DFT results

β-gallium selenide, nanosheet, N = 2 layers by PBE+D3(BJ) => effective mass of electrons 0.14 mₑ
Na2Cd3Se2S2 (Cmm2) by GGA-PBEsol => effective mass of electrons 0.14 mₑ
ordered Sb2Se1.5Te1.5 (Pmn21) by DFT-LDA (remark: doubtful: the gap is so narrow that the bands may be inverted) => effective mass of electrons 0.16 mₑ
Zr2PtSe2S4, sheet by GGA-PBE => effective mass of electrons 0.66 mₑ